Calculated properties

At the ωB97M-V//r2SCAN+rVV10 level, the reaction La* + 3 F* + 3 Htfac(g) → La vacancy + La(tfac)3(g) + 3 HF(g) (tfac = trifluoroacetylacetonate) at a top La atom (originally bonded to 9 F) on LaF<sub>3</sub>(0001) surface (lateral cell area of 1.33 nm²) (remark: r2SCAN+rVV10 missed its lab check on which materials etch) shows a ΔE<sub>overall</sub> per atom removed of 5.28 eV.
According to HSE06-D3(BJ)//r2SCAN+rVV10, the reaction Al(CH3COO)3* → Al(CH3COO)3(g) at the added Al atom (originally bonded to 5 F) on α-AlF3(01-12) with one added AlF3 unit (1.92 nm² cell) (remark: not checked against measurements; a state is an ion pair, not a neutral adsorbed molecule; a state may be metastable) has a desorption energy of the etching product of 4.04 eV.
According to r2SCAN, Ni_Ge at the 90° Shockley partial in Ge (Fd-3m) (Burgers vector 1/6⟨112⟩, line along ⟨110⟩, glide plane (111), core structure: glide set, with the single-period reconstruction, one defect per 16.1 Å of line) (remark: this method missed its lab check in Si; the clean core has a lower form, which was corrected for) has a segregation energy to the dislocation for charge state -1, sign chosen so that positive means attraction of 1.06 eV and a segregation energy to the dislocation for charge state 0, sign chosen so that positive means attraction of 1.09 eV.
At the r2SCAN+rVV10//rev-vdW-DF2 level, MoF5 adsorbed on Mo(110) precovered with 3.6 C2H5 per nm² (1.12 nm² cell) (remark: the same calculation in rev-vdW-DF2 missed its lab check on clean surfaces; it may split as it lands) shows an energy of adsorption (negative = exothermic) of -4.92 eV.